Computed values

Task: estimate the DFT-PBEsol result for TiFe2Ni3O8 in C2/m (remark: doubtful).
Answer: formation energy -1.44 eV/atom

Task: estimate the revTPSS result for cubic CsO4Cl in F-43m (remark: doubtful: it includes the strain energy of another functional's geometry).
Answer: formation energy -0.60 eV/atom
Measurements on CsO4Cl (Pnma) find a formation enthalpy of -443.1 kJ/mol (298 K).

Q: What does DFT (LDA) give for tetragonal Rb₂AgBiBr₆ (rubidium silver bismuth bromide) in P4/mmm?
A: The formation energy is -1.30 eV/atom.

Task: estimate the DFT-PBE result for rhombohedral MnCoSn₂O₆ (manganese cobalt tin oxide) in R3 (remark: not the ground state; doubtful: it includes the strain energy of another functional's geometry).
Answer: formation energy -1.28 eV/atom

Task: estimate the DFT-PBE result for rhombohedral MgCdZn₄O₆ (magnesium cadmium zinc oxide) in R3.
Answer: formation energy -1.56 eV/atom

Task: estimate the rSCAN result for cotunnite-type SrH₂ in Pnma (remark: doubtful: it includes the strain energy of another functional's geometry).
Answer: formation energy -0.66 eV/atom
When it is measured, the formation enthalpy is -42.2 kcal/mol, or -0.61 eV/atom (orthorhombic).

Q: What does PET-MAD-S 1.6 (machine-learned potential) give for rhombohedral intermetallic BaSr₄Al₉ in R-3m?
A: The formation energy is -0.31 eV/atom.

Task: estimate the rev-vdW-DF2 result for rhombohedral BiSnSbTe₄ in R3m.
Answer: formation energy -0.21 eV/atom